Relaxed structures from a DFT study of these cases:
- a regular Si-Si bond with added H and OH near the interface of Si4O5N2 on Si(001)
- a regular Si-Si bond near the interface of Si4O5N2 on Si(001)

They can include metastable forms and reference structures, such as a clean host or a free molecule. Learned potentials proposed many of the starting structures, and made any amorphous part.

A periodic cell (H8N22O55Si154, charge +2), relaxed in r2SCAN:
239
Lattice="11.5491 0 0 0 11.5491 0 -0.5436 -0.5228 28.8671" pbc="T T T"
H 4.041 4.751 0.045
O 10.884 7.197 0.141
O 3.304 11.334 0.317
O 0.4 11.353 0.292
Si 10.302 11.389 0.498
Si 9.194 3.755 0.607
Si 4.934 11.149 0.589
O 5.071 5.965 0.658
Si 4.531 7.513 0.657
Si 2.1 3.61 0.754
Si 9.451 7.411 0.983
Si 2.235 7.613 1.004
Si 1.842 11.348 1.108
Si 5.106 3.292 1.226
Si 9.597 1.747 1.839
O 5.539 8.014 1.837
Si 9.561 9.547 1.944
Si 5.646 1.324 2.074
Si 1.762 5.583 2.082
Si 1.859 1.817 2.241
Si 5.458 5.343 2.195
Si 9.352 5.486 2.211
Si 5.533 9.607 2.3
Si 1.811 9.437 2.39
Si 7.662 1.709 3.321
Si 11.375 1.859 3.439
Si 7.631 9.636 3.383
Si 7.43 5.613 3.487
Si 11.358 5.56 3.454
Si 11.331 9.453 3.52
Si 3.771 1.809 3.566
Si 3.593 5.608 3.597
Si 3.688 9.572 3.74
Si 7.505 7.626 4.743
Si 7.502 3.645 4.777
Si 11.347 7.507 4.83
Si 11.38 11.444 4.792
Si 7.604 11.453 4.84
Si 11.385 3.704 4.881
Si 3.688 7.561 4.936
Si 3.698 -0.066 5.011
Si 3.714 3.706 4.954
Si 1.708 -0.081 6.229
Si 9.501 -0.107 6.211
Si 9.428 3.7 6.194
Si 1.717 7.545 6.22
Si 9.413 7.541 6.169
Si 5.646 7.566 6.218
Si 5.679 11.435 6.235
Si 1.748 3.684 6.261
Si 5.655 3.678 6.255
Si 1.734 9.503 7.536
Si 9.456 9.487 7.535
Si 1.733 1.783 7.629
Si 5.633 1.767 7.618
Si 9.46 1.79 7.592
Si 1.754 5.634 7.6
Si 5.656 5.636 7.583
Si 9.425 5.634 7.565
Si 5.62 9.493 7.576
Si 3.685 1.755 8.941
Si 3.704 5.639 8.94
Si 11.363 5.635 8.946
Si 3.656 9.502 8.893
Si 7.546 9.503 8.929
Si 11.376 9.508 8.912
Si 7.544 1.762 8.966
Si 11.372 1.779 8.975
Si 7.542 5.636 8.974
Si -0.168 -0.153 10.334
Si 3.664 -0.163 10.305
Si 7.529 -0.153 10.344
Si -0.167 3.698 10.309
Si 3.692 3.68 10.278
Si 7.528 3.686 10.295
Si -0.156 7.6 10.279
Si 3.667 7.602 10.276
Si 7.538 7.592 10.297
Si 9.444 3.647 11.632
Si 5.604 3.688 11.647
Si 9.475 7.619 11.637
Si 5.591 7.667 11.629
Si 1.769 -0.166 11.707
Si 5.569 -0.156 11.681
Si 9.462 -0.15 11.702
Si 1.777 3.661 11.65
Si 1.754 7.566 11.673
Si 9.49 5.621 12.849
Si 5.542 5.699 12.863
Si 5.567 1.762 13.034
Si 1.759 5.59 12.975
Si 1.75 1.761 13.075
Si 9.448 1.766 13.073
Si 1.808 9.468 13.099
Si 5.62 9.529 13.13
Si 9.454 9.5 13.093
Si 7.524 5.779 14.052
Si -0.21 5.436 14.261
Si 3.696 5.676 14.321
Si 7.484 1.726 14.396
Si -0.148 9.424 14.417
Si -0.179 1.711 14.456
Si 3.677 1.817 14.451
Si 3.716 9.465 14.545
Si 7.56 9.632 14.532
Si 7.33 3.86 15.295
Si -0.122 7.362 15.535
Si 7.528 7.552 15.599
Si -0.182 -0.232 15.826
Si 3.738 -0.094 15.832
Si 3.611 3.81 15.759
Si -0.263 3.612 15.853
Si 3.731 7.476 15.884
Si 7.623 -0.008 16.077
Si 9.063 3.85 16.764
Si 5.622 4.447 16.808
Si 9.486 7.08 16.776
Si 1.683 6.872 16.938
Si 1.749 0.179 17.039
Si 5.775 6.799 16.951
H 1.731 1.678 17.053
Si 1.705 4.366 17.083
Si 5.579 -0.036 17.33
N 9.281 5.425 17.413
Si 9.683 -0.035 17.495
O 8.299 2.759 17.803
O 1.361 7.834 18.238
O 5.354 10.109 18.216
O 6.035 3.956 18.356
N 9.774 7.627 18.415
N 5.651 1.341 18.463
O 6.269 6.974 18.512
O 9.482 10.229 18.468
O 10.235 1.112 18.565
Si 6.896 2.605 18.632
O 1.99 3.701 18.568
Si 9.699 6 18.946
Si 1.84 -0.06 19.372
Si 9.388 8.928 19.419
O 11.128 5.427 19.458
N 3.555 -0.11 19.638
O 3.41 8.656 19.569
Si 4.418 9.931 19.556
Si 1.802 8.364 19.692
Si 4.538 1.31 19.822
Si 7.131 7.062 19.88
N 1.043 1.477 19.971
Si 1.92 3.027 20.046
N 7.796 8.663 20.007
Si 10.866 1.31 20.066
O 7.385 2.342 20.146
N 8.479 5.921 20.123
N 1.179 9.979 20.057
N 3.477 2.513 20.607
O 1.348 7.091 20.688
O 7.552 -0.291 20.791
Si 0.444 5.687 20.811
O 10.363 9.006 20.768
O 5.406 9.699 20.816
O 10.147 2.489 20.927
H 6.148 6.837 20.942
O 10.614 -0.018 20.952
O 1.321 4.284 20.988
Si 7.01 9.755 21.044
Si -0.106 10.167 21.182
Si 7.042 1.187 21.255
N 5.361 1.146 21.386
Si 9.005 5.628 21.719
N 10.741 5.838 22.026
H 2.886 0.506 22.123
Si 3.867 1.596 22.099
O 8.608 4.149 22.239
Si 9.245 2.665 22.285
O 7.999 1.634 22.481
O 8.093 6.672 22.578
O 7.308 9.284 22.587
O 0.546 10.289 22.679
O 5.638 7.411 23.348
Si 7.226 7.833 23.279
O 10.164 2.466 23.599
O 3.916 2.012 23.697
H 1.224 4.624 23.716
Si 10.958 6.101 23.707
H 6.802 4.859 24.072
O 10.826 7.684 24.079
Si 1.001 10.83 24.154
N 0.834 5.345 24.31
O 3.185 8.082 24.313
O 2.516 -0.148 24.406
O 9.633 5.513 24.467
O 0.08 0.531 24.573
Si 4.671 7.52 24.633
Si 3.583 0.954 24.919
Si 10.494 1.616 24.925
N 7.842 7.79 24.886
N 7.021 5.084 25.037
N 0.856 9.445 25.156
Si 8.374 6.147 25.259
Si 10.897 8.692 25.349
O 4.918 0.185 25.407
O 4.518 6.039 25.353
O 9.25 0.808 25.548
Si 2.155 8.431 25.54
O 9.76 9.822 25.468
H 7.651 3.643 25.595
N 5.362 8.583 25.792
O 11.029 2.662 26.035
Si 1.316 5.452 25.956
Si 7.043 8.823 26.013
Si 5.681 5.213 26.124
N 7.257 10.537 26.053
O 3.096 1.841 26.224
O 7.746 2.872 26.208
O 1.78 6.983 26.186
Si 8.901 10.96 26.244
O 2.492 4.399 26.43
Si 5.878 -0.171 26.674
N 5.157 3.665 26.745
O 10.873 7.838 26.723
O 2.923 9.258 26.69
Si 3.497 3.235 26.924
N 8.82 6.113 26.904
N -0.037 5.166 27.009
Si 4.432 8.992 27.153
Si 6.578 2.747 27.282
Si -0.483 3.539 27.372
O 6.271 5.971 27.435
Si 10.423 6.437 27.399
O 6.2 1.192 27.494
O 7.414 8.345 27.531
O 9.209 11.003 27.846
Si 7.604 6.77 27.93
N 5.071 10.41 27.875
O 4.393 7.762 28.189
O 0.682 2.852 28.286
O 9.732 3.49 28.28
H 1.173 7.301 28.51
N 3.289 3.203 28.806
O 7.13 3.223 28.77

A periodic cell (H8N22O55Si154, charge +1, net moment 1 μB), relaxed in r2SCAN:
239
Lattice="11.5491 0 0 0 11.5491 0 -0.5436 -0.5228 28.8671" pbc="T T T"
O 10.913 7.248 0.183
H 6.48 3.634 0.255
O 0.381 11.328 0.342
Si 9.26 3.765 0.416
O 3.289 11.303 0.352
Si 10.285 11.389 0.528
Si 2.309 3.541 0.616
Si 4.931 11.23 0.641
O 5.139 5.987 0.696
Si 4.561 7.497 0.685
Si 5.241 3.377 0.966
Si 9.457 7.415 1
Si 2.259 7.575 1.029
Si 1.835 11.337 1.145
Si 9.52 1.772 1.796
O 5.556 8.078 1.84
Si 1.768 5.5 2.012
Si 9.529 9.543 1.976
Si 5.503 1.453 2.127
Si 9.263 5.442 2.147
Si 1.846 1.837 2.224
Si 5.385 5.286 2.207
Si 5.512 9.653 2.325
Si 1.798 9.4 2.405
Si 7.576 1.703 3.281
Si 11.338 1.864 3.38
Si 11.324 5.507 3.359
Si 7.6 9.641 3.416
Si 7.364 5.598 3.467
Si 11.312 9.442 3.525
Si 3.703 1.723 3.621
Si 3.545 5.59 3.583
Si 3.66 9.556 3.768
Si 7.486 7.605 4.737
Si 7.577 -0.076 4.842
Si 7.481 3.632 4.761
Si 11.318 7.456 4.787
Si 11.347 11.447 4.778
Si 3.673 3.676 4.937
Si 11.35 3.693 4.852
Si 3.651 7.525 4.937
Si 3.631 11.45 5.061
Si 9.471 -0.11 6.207
Si 1.714 3.67 6.241
Si 5.623 3.661 6.232
Si 9.401 3.685 6.176
Si 1.677 7.526 6.205
Si 5.619 7.546 6.207
Si 9.395 7.524 6.151
Si 5.645 11.419 6.236
Si 1.647 -0.114 6.255
Si 1.679 9.473 7.545
Si 9.44 9.472 7.522
Si 1.701 1.773 7.625
Si 5.608 1.758 7.611
Si 9.444 1.785 7.589
Si 1.723 5.614 7.589
Si 5.63 5.614 7.569
Si 9.408 5.617 7.551
Si 5.602 9.475 7.568
Si 3.66 1.744 8.932
Si 3.679 5.625 8.926
Si 11.338 5.623 8.941
Si 3.628 9.486 8.877
Si 7.528 9.483 8.918
Si 11.339 9.486 8.925
Si 7.523 1.751 8.956
Si 11.348 1.771 8.978
Si 7.521 5.622 8.959
Si -0.185 -0.166 10.332
Si 3.645 -0.177 10.293
Si 7.515 -0.167 10.331
Si -0.184 3.69 10.309
Si 3.67 3.67 10.271
Si 7.512 3.675 10.287
Si -0.18 7.579 10.284
Si 3.648 7.588 10.262
Si 7.523 7.575 10.287
Si 9.427 3.638 11.631
Si 5.587 3.679 11.639
Si 9.454 7.601 11.64
Si 5.574 7.654 11.618
Si 1.754 -0.178 11.704
Si 5.555 -0.169 11.672
Si 9.444 -0.161 11.697
Si 1.762 3.653 11.651
Si 1.739 7.555 11.669
Si 9.476 5.608 12.853
Si 5.528 5.69 12.857
Si 5.557 1.752 13.026
Si 1.752 5.583 12.974
Si 1.743 1.749 13.072
Si 9.438 1.753 13.068
Si 1.8 9.455 13.096
Si 5.61 9.515 13.121
Si 9.444 9.487 13.087
Si 7.509 5.77 14.056
Si -0.217 5.431 14.264
Si 3.689 5.668 14.326
Si 7.476 1.717 14.396
Si -0.158 9.413 14.416
Si -0.187 1.701 14.456
Si 3.67 1.805 14.452
Si 3.71 9.453 14.544
Si 7.552 9.617 14.529
Si 7.326 3.852 15.297
Si -0.123 7.355 15.542
Si 7.528 7.541 15.606
Si -0.181 -0.243 15.825
Si 3.737 -0.107 15.833
Si -0.26 3.605 15.848
Si 3.612 3.8 15.76
Si 3.735 7.468 15.892
Si 7.624 -0.022 16.071
Si 9.068 3.849 16.764
Si 5.625 4.437 16.817
Si 9.489 7.07 16.794
Si 1.684 6.873 16.95
Si 1.75 0.163 17.047
Si 5.782 6.791 16.971
H 1.728 1.661 17.054
Si 1.708 4.361 17.089
Si 5.585 -0.05 17.33
N 9.29 5.415 17.427
Si 9.69 -0.045 17.501
O 8.306 2.746 17.786
O 1.368 7.839 18.246
O 5.368 10.097 18.218
N 5.66 1.333 18.447
O 6.048 3.943 18.359
N 9.781 7.619 18.428
O 6.29 6.957 18.526
O 9.487 10.22 18.472
O 10.248 1.113 18.555
Si 6.908 2.589 18.625
O 1.993 3.691 18.567
Si 9.709 5.992 18.967
Si 1.854 -0.069 19.386
Si 9.394 8.922 19.435
O 11.143 5.427 19.472
N 3.571 -0.119 19.628
O 3.422 8.651 19.572
Si 4.436 9.923 19.565
Si 1.814 8.36 19.707
Si 4.552 1.304 19.814
Si 7.145 7.047 19.907
N 1.057 1.471 19.971
N 7.806 8.651 20.02
Si 10.879 1.312 20.06
O 7.416 2.317 20.127
Si 1.938 3.021 20.051
N 8.495 5.909 20.144
N 1.195 9.976 20.079
N 3.498 2.506 20.594
O 1.366 7.084 20.693
O 7.572 -0.309 20.794
Si 0.455 5.683 20.833
O 10.378 9.009 20.776
O 5.423 9.691 20.823
O 10.61 -0.021 20.926
O 10.17 2.494 20.923
O 1.339 4.279 20.989
H 6.152 6.82 20.956
Si 7.028 9.739 21.072
Si 7.067 1.172 21.248
Si -0.1 10.178 21.199
N 5.386 1.138 21.361
Si 9.025 5.637 21.754
N 10.766 5.847 22.05
H 2.918 0.501 22.103
Si 3.901 1.589 22.097
O 8.638 4.146 22.248
Si 9.268 2.665 22.285
O 8.029 1.624 22.466
O 8.126 6.708 22.572
O 7.342 9.283 22.608
O 0.531 10.357 22.694
Si 7.25 7.83 23.325
O 5.656 7.462 23.369
O 10.182 2.441 23.598
O 3.977 2.008 23.672
H 1.319 4.715 23.722
Si 10.985 6.118 23.742
O 10.84 7.704 24.107
Si 1.019 10.872 24.177
N 0.878 5.392 24.331
O 3.226 8.142 24.317
O 2.523 -0.089 24.38
H 7.147 4.3 24.515
O 9.657 5.518 24.48
O 0.091 0.554 24.655
Si 4.701 7.554 24.667
Si 3.603 0.999 24.931
N 7.865 7.79 24.926
Si 10.525 1.658 24.96
N 7.053 5.117 25.101
N 0.879 9.479 25.152
Si 8.4 6.126 25.311
O 4.895 0.167 25.441
H 7.89 1.813 25.356
O 7.163 2.449 25.449
O 4.542 6.09 25.385
Si 10.924 8.722 25.37
Si 2.199 8.493 25.544
O 9.795 9.874 25.459
O 9.243 0.861 25.593
N 5.382 8.615 25.838
O 10.951 2.757 26.05
Si 1.401 5.513 25.976
Si 7.062 8.834 26.045
Si 5.71 5.237 26.141
N 7.269 10.558 26.064
O 3.102 1.927 26.161
O 1.828 7.055 26.193
Si 8.91 10.962 26.269
O 2.55 4.458 26.436
Si 5.866 -0.171 26.708
N 5.178 3.688 26.689
O 2.953 9.339 26.684
O 10.905 7.897 26.758
Si 6.573 2.674 26.94
N 8.882 6.146 26.947
Si 3.518 3.268 27.009
N 0.046 5.24 27.023
Si 4.438 9.018 27.2
Si -0.317 3.602 27.391
O 6.277 6.057 27.44
Si 10.478 6.483 27.44
O 6.203 1.195 27.513
O 7.473 8.384 27.559
Si 7.633 6.796 27.945
N 5.086 10.424 27.933
O 9.236 11.009 27.856
O 7.669 3.245 28.019
O 0.884 2.817 28.129
O 4.34 7.78 28.21
O 10.094 3.595 28.519
H 1.212 7.316 28.537
N 3.34 2.982 28.738

A periodic cell (H8N22O55Si154, charge +1, net moment 1 μB), relaxed in r2SCAN:
239
Lattice="11.5491 0 0 0 11.5491 0 -0.5436 -0.5228 28.8671" pbc="T T T"
O 10.89 7.223 0.145
O 0.401 11.333 0.309
O 3.299 11.303 0.334
Si 10.307 11.392 0.52
Si 9.247 3.766 0.595
O 5.202 6.07 0.573
Si 4.939 11.225 0.634
Si 2.218 3.545 0.676
Si 4.475 7.604 0.705
Si 5.162 3.327 0.928
Si 9.474 7.415 1.023
Si 2.189 7.577 1.032
Si 1.845 11.345 1.134
Si 9.592 1.752 1.846
O 5.497 8.063 1.873
Si 1.79 5.503 2.04
Si 9.558 9.554 1.972
Si 5.543 1.444 2.099
Si 1.869 1.817 2.25
Si 5.493 5.218 2.155
Si 9.382 5.471 2.226
Si 5.522 9.664 2.336
Si 1.812 9.427 2.407
Si 7.612 1.697 3.28
Si 11.383 1.842 3.433
Si 11.398 5.538 3.447
Si 7.622 9.63 3.405
Si 3.633 5.605 3.526
Si 7.432 5.589 3.473
Si 11.333 9.439 3.539
Si 3.747 1.723 3.614
Si 3.678 9.572 3.778
Si 7.502 7.604 4.739
Si 7.586 -0.086 4.837
Si 7.509 3.616 4.764
Si 11.355 7.481 4.831
Si 11.371 11.436 4.804
Si 3.722 3.687 4.904
Si 11.389 3.684 4.88
Si 3.694 7.531 4.919
Si 3.65 -0.085 5.07
Si 1.766 3.678 6.24
Si 5.649 3.663 6.233
Si 9.428 3.684 6.188
Si 1.727 7.525 6.216
Si 5.643 7.546 6.215
Si 9.413 7.52 6.163
Si 5.663 11.412 6.241
Si 9.482 11.431 6.21
Si 1.674 11.431 6.271
Si 9.448 9.469 7.53
Si 1.73 1.778 7.624
Si 5.627 1.756 7.609
Si 9.457 1.778 7.592
Si 1.751 5.615 7.596
Si 5.652 5.614 7.574
Si 9.421 5.615 7.562
Si 1.711 9.471 7.555
Si 5.62 9.473 7.576
Si 3.682 1.742 8.937
Si 3.701 5.622 8.935
Si 11.358 5.619 8.943
Si 3.649 9.484 8.891
Si 7.542 9.481 8.93
Si 11.36 9.479 8.923
Si 7.537 1.751 8.96
Si 11.37 1.773 8.973
Si 7.537 5.62 8.97
Si -0.173 -0.167 10.328
Si 3.659 -0.178 10.3
Si 7.524 -0.168 10.337
Si -0.175 3.687 10.312
Si 3.686 3.666 10.277
Si 7.521 3.671 10.294
Si -0.171 7.577 10.287
Si 3.662 7.586 10.273
Si 7.534 7.573 10.299
Si 1.771 3.649 11.65
Si 9.436 3.635 11.634
Si 5.598 3.676 11.646
Si 9.465 7.598 11.645
Si 5.584 7.652 11.627
Si 1.763 -0.179 11.703
Si 5.564 -0.17 11.677
Si 9.457 -0.161 11.698
Si 1.747 7.551 11.671
Si 9.479 5.605 12.856
Si 5.536 5.686 12.864
Si 5.561 1.748 13.032
Si 1.753 5.577 12.976
Si 1.744 1.748 13.073
Si 9.441 1.753 13.072
Si 1.801 9.455 13.096
Si 5.614 9.515 13.127
Si 9.448 9.488 13.089
Si 7.515 5.767 14.057
Si -0.217 5.426 14.262
Si 3.69 5.665 14.322
Si 7.478 1.715 14.396
Si 3.671 1.805 14.449
Si -0.155 9.413 14.416
Si -0.186 1.702 14.455
Si 3.71 9.453 14.542
Si 7.555 9.619 14.53
Si 7.323 3.849 15.299
Si -0.13 7.353 15.538
Si 7.524 7.542 15.604
Si -0.19 -0.241 15.825
Si 3.731 -0.106 15.829
Si 3.605 3.799 15.76
Si -0.27 3.603 15.852
Si 3.726 7.466 15.885
Si 7.619 -0.021 16.075
Si 9.059 3.845 16.764
Si 5.616 4.438 16.81
Si 9.481 7.071 16.784
Si 1.677 6.864 16.938
Si 1.742 0.171 17.036
Si 5.77 6.791 16.955
H 1.727 1.67 17.053
Si 1.698 4.358 17.081
Si 5.574 -0.047 17.323
N 9.273 5.416 17.424
Si 9.677 -0.045 17.497
O 8.295 2.749 17.8
O 1.356 7.824 18.24
O 5.35 10.1 18.215
O 6.031 3.948 18.358
N 9.77 7.618 18.425
N 5.646 1.333 18.451
O 6.263 6.965 18.519
O 9.479 10.22 18.472
O 10.227 1.103 18.568
Si 6.891 2.595 18.625
O 1.979 3.698 18.568
Si 9.69 5.992 18.956
Si 1.832 -0.067 19.369
Si 9.385 8.922 19.427
O 11.118 5.419 19.47
N 3.548 -0.117 19.628
O 3.403 8.649 19.572
Si 4.411 9.925 19.554
Si 1.794 8.357 19.694
Si 4.531 1.304 19.809
Si 7.124 7.057 19.888
N 1.035 1.472 19.971
Si 1.914 3.021 20.045
N 7.792 8.658 20.012
Si 10.858 1.306 20.068
O 7.382 2.333 20.138
N 8.47 5.919 20.136
N 1.172 9.973 20.055
N 3.474 2.506 20.594
O 1.34 7.085 20.691
O 7.551 -0.298 20.787
Si 0.435 5.68 20.822
O 10.36 9.004 20.777
O 5.4 9.694 20.813
O 10.136 2.485 20.928
H 6.14 6.838 20.949
O 10.608 -0.022 20.953
O 1.314 4.277 20.991
Si 7.005 9.751 21.045
Si 7.037 1.18 21.247
Si -0.106 10.166 21.19
N 5.357 1.133 21.366
Si 8.997 5.63 21.736
N 10.733 5.84 22.037
H 2.883 0.502 22.109
Si 3.868 1.587 22.089
O 8.6 4.148 22.246
Si 9.235 2.662 22.289
O 7.988 1.631 22.475
O 8.08 6.676 22.59
O 7.3 9.286 22.589
O 0.557 10.3 22.678
Si 7.22 7.842 23.297
O 5.634 7.421 23.378
O 10.152 2.461 23.599
O 3.941 2.011 23.67
Si 10.957 6.12 23.718
H 1.173 4.604 23.754
H 6.768 4.92 24.11
O 10.822 7.707 24.07
Si 1.015 10.849 24.156
N 0.836 5.376 24.316
O 3.188 8.101 24.326
O 2.531 -0.131 24.397
O 9.624 5.538 24.476
O 0.087 0.548 24.561
Si 4.67 7.542 24.666
Si 3.587 0.991 24.924
Si 10.504 1.63 24.935
N 7.839 7.812 24.902
N 7.009 5.123 25.076
N 0.854 9.464 25.155
Si 8.372 6.171 25.28
Si 10.895 8.71 25.347
O 4.921 0.222 25.434
O 4.52 6.069 25.402
O 9.756 9.837 25.464
O 9.277 0.817 25.583
H 7.633 3.619 25.569
Si 2.154 8.455 25.55
N 5.353 8.606 25.823
O 11.044 2.702 26.009
Si 1.328 5.47 25.97
Si 7.034 8.843 26.032
O 7.686 2.826 26.145
Si 5.66 5.195 26.147
N 7.258 10.55 26.07
O 3.07 1.905 26.163
O 1.774 7.012 26.19
Si 8.906 10.968 26.264
O 2.492 4.425 26.424
Si 5.88 -0.146 26.702
O 10.858 7.843 26.712
O 2.916 9.294 26.693
N 5.142 3.673 26.773
N 8.812 6.124 26.923
Si 3.451 3.243 27.018
N -0.03 5.184 27.014
Si 4.418 9.041 27.183
Si 6.575 2.756 27.296
Si -0.448 3.548 27.373
Si 10.428 6.444 27.408
O 6.248 1.194 27.528
O 6.254 5.928 27.532
O 7.39 8.336 27.546
N 5.067 10.444 27.902
O 9.215 10.979 27.861
Si 7.626 6.782 27.97
O 4.364 7.801 28.213
O 0.667 2.823 28.285
O 9.76 3.52 28.259
H 1.195 7.303 28.519
N 3.227 2.999 28.734
O 7.232 3.295 28.709
H 5.37 5.547 28.704

A periodic cell (H8N22O55Si154), relaxed in r2SCAN:
239
Lattice="11.5491 0 0 0 11.5491 0 -0.5436 -0.5228 28.8671" pbc="T T T"
O 10.865 7.25 0.112
O 7.863 3.741 0.239
O 0.42 11.306 0.298
O 3.311 11.286 0.345
O 5.215 6.08 0.543
Si 10.328 11.389 0.508
Si 5.283 3.3 0.639
Si 2.216 3.533 0.649
Si 4.956 11.235 0.642
Si 4.486 7.596 0.707
Si 9.39 3.768 0.753
Si 9.462 7.389 1.012
Si 2.201 7.56 1.043
Si 1.857 11.33 1.135
Si 9.68 1.721 1.902
O 5.51 8.062 1.869
Si 5.548 1.509 2.048
Si 1.811 5.484 2.046
Si 9.559 9.539 1.952
Si 5.537 5.131 2.051
Si 1.888 1.808 2.244
Si 9.462 5.503 2.312
Si 5.539 9.665 2.326
Si 1.825 9.413 2.411
Si 7.627 1.692 3.248
Si 7.437 5.582 3.44
Si 7.635 9.625 3.401
Si 11.439 1.811 3.477
Si 3.699 5.562 3.479
Si 11.463 5.559 3.502
Si 11.341 9.431 3.531
Si 3.782 1.716 3.59
Si 3.7 9.558 3.772
Si 7.533 3.612 4.74
Si 7.518 7.59 4.723
Si 7.606 -0.081 4.819
Si 11.406 11.411 4.826
Si 3.746 3.672 4.891
Si 11.421 3.677 4.895
Si 3.732 7.498 4.886
Si 11.396 7.497 4.859
Si 3.678 -0.089 5.05
Si 1.799 3.673 6.243
Si 5.676 3.656 6.216
Si 9.444 3.68 6.178
Si 1.778 7.525 6.215
Si 5.667 7.542 6.204
Si 9.43 7.515 6.156
Si 5.687 11.408 6.229
Si 9.498 11.425 6.203
Si 1.716 11.417 6.275
Si 9.465 9.465 7.524
Si 1.757 1.771 7.622
Si 5.649 1.752 7.599
Si 9.476 1.775 7.584
Si 1.778 5.613 7.593
Si 5.674 5.607 7.562
Si 9.441 5.611 7.555
Si 1.755 9.464 7.561
Si 5.641 9.47 7.567
Si 3.707 1.74 8.934
Si 3.726 5.62 8.931
Si 11.379 5.618 8.934
Si -0.164 9.474 8.909
Si 3.682 9.483 8.898
Si 7.561 9.477 8.925
Si 7.556 1.747 8.953
Si -0.159 1.77 8.963
Si 7.555 5.616 8.962
Si -0.153 -0.171 10.317
Si 3.681 -0.177 10.301
Si 7.541 -0.17 10.332
Si -0.157 3.684 10.303
Si 3.705 3.664 10.273
Si 7.538 3.669 10.288
Si -0.153 7.576 10.279
Si 3.684 7.582 10.272
Si 7.55 7.57 10.293
Si 1.787 3.649 11.643
Si 9.453 3.634 11.626
Si 5.614 3.675 11.643
Si 5.603 7.649 11.627
Si 9.482 7.598 11.637
Si 1.78 -0.179 11.697
Si 5.583 -0.168 11.677
Si 9.475 -0.162 11.689
Si 1.764 7.55 11.665
Si 9.494 5.604 12.849
Si 5.55 5.684 12.862
Si 5.574 1.749 13.03
Si 1.765 5.577 12.97
Si 1.756 1.748 13.068
Si 9.455 1.752 13.065
Si 1.814 9.455 13.089
Si 5.627 9.516 13.124
Si 9.462 9.488 13.083
Si 7.53 5.766 14.051
Si -0.204 5.427 14.258
Si 3.7 5.665 14.318
Si 7.491 1.716 14.391
Si 3.68 1.806 14.446
Si -0.143 9.414 14.41
Si -0.175 1.703 14.451
Si 3.72 9.455 14.537
Si 7.567 9.622 14.524
Si 7.333 3.849 15.292
Si -0.122 7.354 15.534
Si 7.533 7.544 15.593
Si -0.184 -0.241 15.82
Si 3.733 -0.105 15.827
Si -0.261 3.605 15.85
Si 3.612 3.801 15.757
Si 3.731 7.468 15.878
Si 7.623 -0.018 16.072
Si 9.064 3.848 16.76
Si 5.623 4.44 16.802
Si 9.486 7.076 16.778
Si 5.776 6.794 16.942
Si 1.683 6.871 16.938
Si 1.744 0.168 17.038
H 1.732 1.667 17.053
Si 1.704 4.362 17.081
Si 5.575 -0.042 17.322
N 9.276 5.421 17.414
Si 9.679 -0.041 17.49
O 8.297 2.755 17.796
O 1.359 7.84 18.234
O 5.35 10.105 18.213
N 5.642 1.34 18.446
O 6.035 3.954 18.353
N 9.766 7.624 18.418
O 6.264 6.976 18.503
O 9.477 10.226 18.466
O 10.23 1.113 18.553
Si 6.892 2.599 18.621
O 1.984 3.698 18.567
Si 9.684 5.997 18.95
Si 1.829 -0.062 19.374
Si 9.379 8.927 19.423
O 11.114 5.424 19.456
N 3.546 -0.11 19.622
O 3.4 8.658 19.569
Si 4.411 9.932 19.553
Si 1.791 8.365 19.694
Si 4.528 1.312 19.809
Si 7.117 7.063 19.88
N 1.031 1.477 19.968
Si 1.911 3.027 20.047
N 7.785 8.664 20.006
Si 10.853 1.314 20.059
O 7.385 2.33 20.13
N 8.458 5.921 20.12
N 1.17 9.98 20.064
N 3.47 2.51 20.596
O 1.336 7.089 20.68
O 7.55 -0.296 20.788
Si 0.422 5.689 20.816
O 10.355 9.011 20.77
O 5.399 9.701 20.811
O 10.59 -0.019 20.928
O 10.134 2.49 20.922
H 6.12 6.841 20.928
O 1.302 4.284 20.983
Si 7.003 9.752 21.052
Si 7.036 1.182 21.245
Si -0.119 10.178 21.193
N 5.357 1.139 21.359
Si 8.98 5.644 21.727
N 10.714 5.865 22.014
H 2.887 0.491 22.095
Si 3.867 1.581 22.095
O 8.596 4.154 22.222
Si 9.232 2.673 22.286
O 7.984 1.64 22.471
O 8.054 6.695 22.556
O 7.298 9.29 22.591
O 0.521 10.342 22.682
Si 7.204 7.846 23.31
O 5.614 7.441 23.37
O 10.144 2.462 23.596
O 3.941 1.997 23.669
H 1.132 4.648 23.74
Si 10.925 6.167 23.697
H 6.699 5.004 24.019
O 10.778 7.756 24.024
Si 0.98 10.868 24.174
N 0.809 5.438 24.285
O 3.174 8.093 24.328
O 2.499 -0.118 24.375
O 9.605 5.559 24.442
O 0.031 0.545 24.616
Si 4.655 7.519 24.675
Si 3.559 0.991 24.937
N 7.829 7.795 24.904
Si 10.45 1.643 24.957
N 6.966 5.11 24.99
N 0.832 9.468 25.145
Si 8.325 6.116 25.264
Si 10.856 8.737 25.323
O 4.512 6.046 25.381
O 9.752 9.9 25.437
O 4.889 0.233 25.469
Si 2.138 8.465 25.545
O 9.162 0.877 25.57
H 7.438 3.139 25.803
N 5.333 8.593 25.825
Si 1.282 5.499 25.946
O 10.954 2.719 26.036
Si 7.014 8.81 26.045
O 2.957 1.895 26.131
Si 5.647 5.096 26.089
N 7.24 10.515 26.074
O 1.739 7.033 26.195
Si 8.867 10.994 26.259
O 2.401 4.415 26.358
Si 5.887 -0.137 26.718
O 7.607 3.221 26.743
N 5.03 3.635 26.682
O 10.8 7.851 26.669
O 2.901 9.312 26.681
N 8.78 6.1 26.901
Si 3.375 3.251 26.96
N -0.063 5.204 26.992
Si 4.401 9.048 27.18
Si -0.469 3.575 27.393
Si 10.383 6.451 27.378
O 6.388 1.152 27.499
O 6.221 5.853 27.507
O 7.35 8.28 27.558
Si 6.357 2.791 27.757
O 9.235 10.998 27.847
N 5.061 10.441 27.906
Si 7.586 6.713 27.958
O 4.335 7.81 28.213
O 0.658 2.817 28.262
O 9.815 3.604 28.372
H 1.191 7.28 28.534
H 5.353 5.559 28.615
N 3.184 3.004 28.688
